Computed values

Calculations on neutral Ag in an interstitial position in ZnN6 [#1] (28-atom simulation cell) with TASK yield a total magnetization of the cell of 1 μB and a max. atomic spin moment ms of 0.192 μB.
With r2SCAN, we obtain for a neutral Zn interstitial in Cd2Zn4S3Se3 [P3m1] (48-atom cell) (remark: doubtful) a total magnetization of the cell of 0.222 μB and a max. atomic spin moment ms of 0.068 μB.
Calculations on a neutral missing Fr atom (site 2 of 2) in Fr3TeSe [#143] (30-atom simulation cell) with HSE06 (remark: doubtful) yield a total magnetization of the cell of 1 μB.
With mTASK, we obtain for Mn substituting for Ti in TiS2 [#141] (1/8 substitution) a total magnetization of the cell of 3 μB and a max. atomic spin moment ms of 3.476 μB.
Calculations on Cl substituting for S in Cs2PdS2 [#71] (1/14 substitution) with TASK yield a total magnetization of the cell of 1 μB and a max. atomic spin moment ms of 0.518 μB.
Calculations on a neutral In vacancy (site 1 of 4) in In4AlP2As3 [Cm] (30-atom cell) with PBEsol (remark: doubtful: the moment doesn't fit the electron count, so bands are partly filled on this k-mesh) yield a total magnetization of the cell of 0.552 μB and a max. atomic spin moment ms of 0.076 μB.
Calculations on neutral S on the Ge site in GeSH2 [#8] (36-atom simulation cell) with rVV10 (remark: doubtful: it relaxed to a cell whose proportions differ from the given one's by over 8%) yield a total magnetization of the cell of 2 μB and a max. atomic spin moment ms of 0.478 μB.
With r2SCAN+rVV10, we obtain for As substituting for Se (5-fold site) in Ba2Se3 [#109] (1/18 substitution) a total magnetization of the cell of 1 μB and a max. atomic spin moment ms of 0.321 μB.